* ZrNb2N3 (Immm), +1% (001) biaxial strain: r²SCAN lattice parameter a 3.183 Å, lattice parameter b 4.484 Å, lattice parameter c 9.534 Å, D_calc 7.786 g/cm³, ⟨d_NN⟩ 2.212 Å, shortest bond length from Zr to its first coordination sphere 2.215 Å